DFT results

HISS run on diamond cubic Si (Fd-3m), Al on Si's site next to S on Si's site, net spin 0 μB at charge +1 and 1 μB at charge 0 (remark: such values missed their lab check) finished: reorganization energy in charge state +1, from the optimized geometry of charge state 0 = 0.40 eV, Huang–Rhys factor in charge state +1, starting from the geometry of charge state 0 = 13, effective phonon energy ħΩ in charge state +1, along the +1/0 configuration coordinate = 31 meV, reorganization energy in charge state 0, from the optimized geometry of charge state +1 = 0.15 eV, Huang–Rhys factor in charge state 0, starting from the geometry of charge state +1 = 7.1, effective phonon energy ħΩ in charge state 0, along the +1/0 configuration coordinate = 21 meV
DD-r2SCAN run on monoclinic HfO2, substitutional Ba impurity at the Hf site paired with H in an interstitial position, overall spin moment 0 μB when the defect charge is +1, 1 μB when it is 0 (remark: one charge is never the lowest (negative U); from an extrapolated curve; such values missed their lab check) finished: reorganization energy in charge state +1, from the optimized geometry of charge state 0 = 2.64 eV, Huang–Rhys factor in charge state +1, starting from the geometry of charge state 0 = 53
HISS run on GaN, substitutional Be impurity at the Ga site paired with a substitutional F impurity at the N site, overall spin moment 1 μB when the defect charge is 0, 0 μB when it is -1 (remark: one charge is never the lowest (negative U); such values missed their lab check) finished: reorganization energy in charge state 0, from the optimized geometry of charge state -1 = 1.27 eV, Huang–Rhys factor in charge state 0, starting from the geometry of charge state -1 = 49, effective phonon energy ħΩ in charge state 0, along the 0/-1 configuration coordinate = 24 meV, reorganization energy in charge state -1, from the optimized geometry of charge state 0 = 1.17 eV, Huang–Rhys factor in charge state -1, starting from the geometry of charge state 0 = 37, effective phonon energy ħΩ in charge state -1, along the 0/-1 configuration coordinate = 29 meV